First-principles data

Crystal & Case & Functional & Remark & Result \\
\hline
reaction Ni(Me-amd)2* → Ni(Me-amd)* + Me-amd* on Si-terminated NiSi2(111) & Me-amd: N,N'-dimethylacetamidinate & harmonic transition-state theory on RPBE//rev-vdW-DF2 & - & log10(k$_f$/s⁻¹) at 200 °C 8.1; log10(k$_f$/s⁻¹) at 300 °C 9.0; log10(k$_f$/s⁻¹) at 400 °C 9.6; log10 of the reverse rate coefficient in s⁻¹ per surface site at 300 °C, for unit coverages of the reacting species -1.9; log10 of the reactive sticking probability at 300 °C 0.0 \\
chain-C6(ad) → CCCCC(ad) + C(ad) on the Al termination of Al$_3$Ta(110) & chain-C6: a chain of bare carbon atoms & harmonic transition-state theory on r²SCAN+rVV10//rev-vdW-DF2 & the same calculation in rev-vdW-DF2 missed its lab check on barriers & log10(k$_f$/s⁻¹) at 200 °C -3.4; log10(k$_f$/s⁻¹) at 300 °C -0.7; log10(k$_f$/s⁻¹) at 400 °C 1.2; log10 of the reverse rate coefficient in s⁻¹ per surface site at 300 °C, for unit coverages of the reacting species 7.4 \\
dissociation of adsorbed cyclo[C(CC)CHCHCHCHCH] into cyclo[C(CC)CCHCHCHCH]* and H* on Ru(10$\bar{1}$5) & - & harmonic transition-state theory on optB88-vdW//rev-vdW-DF2 & the same calculation in rev-vdW-DF2 missed its lab check on barriers & log10(k$_f$/s⁻¹) at 200 °C 6.1; log10(k$_f$/s⁻¹) at 300 °C 7.3; log10(k$_f$/s⁻¹) at 400 °C 8.1; log10 of the reverse rate coefficient in s⁻¹ per surface site at 300 °C, for unit coverages of the reacting species 6.8 \\
surface dissociation step Sc(C$_2$H$_5$)Cl$_2$* + * → Sc(C$_2$H$_4$)Cl$_2$* + H* on Al/Sc-terminated Al$_3$Sc(111) & - & harmonic transition-state theory on RPBE//rev-vdW-DF2 & the barrier may be too low, as DFT didn't follow the whole path & log10(k$_f$/s⁻¹) at 200 °C 6.1; log10(k$_f$/s⁻¹) at 300 °C 7.4; log10(k$_f$/s⁻¹) at 400 °C 8.3; log10 of the reverse rate coefficient in s⁻¹ per surface site at 300 °C, for unit coverages of the reacting species 10.0 \\